Calculated properties

Crystal & Symmetry & Method & Net magnetic moment [μB per atom] \\
\hline
VRhPt & Cmmm & r²SCAN & 0.00 \\